r2SCAN+rVV10 predicts that a PbZr0.5Ti0.5O3(001) thin-film capacitor (polar tetragonal P4mm phase) with O-terminated RuO2(101) electrodes at zero bias (short circuit) (11 cation planes thick, ending in (Zr,Ti)O2, ordered alloy, rutile RuO2 strained to fit the film, abrupt single-domain model) (remark: not checked against measurements; the electrode is strained by up to 5.5%; an electrode reconstructed) has an out-of-plane polarization in the film's middle as a share of the bulk's of 78 %. r2SCAN+rVV10 predicts that a wurtzite-phase Al0.86B0.14N (0001) layer between two grounded N-terminated NbN (111) contacts (single-domain film 8 cation planes thick, less abundant cation ordered in zigzag chains, NbN in the rock-salt structure strained to match the film) (remark: not checked against measurements; an electrode reconstructed; an interface reacted) has an out-of-plane polarization in the film's middle as a share of the bulk's of 98 %. r2SCAN+rVV10 gives a Pca2_1 ZrO2(111) ferroelectric capacitor with Au(111) electrodes under short-circuit boundary conditions (sharp-interface monodomain model, 6 cation planes, fcc Au strained to the film's in-plane cell, cubic fluorite reference for P) (remark: not checked against measurements; the electrode is strained by up to 6.8%; an electrode reconstructed) an out-of-plane polarization in the film's middle as a share of the bulk's of 89 %.